Sr₃HfAl₂O₉ (P-3m1); HSE06 hybrid DFT; electronic density of states near the Fermi level (within about 0.4 eV): 0.400 states/eV per atom; arithmetic mean of the Voigt and Reuss shear moduli: 86.25 GPa; VRH Young's modulus: 220.0 GPa; stiffness matrix element C11: 280.5 GPa; stiffness matrix element C12: 107.8 GPa; stiffness matrix element C13: 103.1 GPa
URuGa₅ (P4/mmm), neutral U antisite on the Ru site, 28-atom cell; DFT (PBEsol) (remark: doubtful); electronic density of states near the Fermi level (within about 0.4 eV): 1.030 states/eV per atom; electron spin polarization in an energy window around E_F: 0.78 %; net spin magnetisation per cell: 0.691 Bohr magnetons; largest local spin magnetic moment μ_spin: 1.783 Bohr magnetons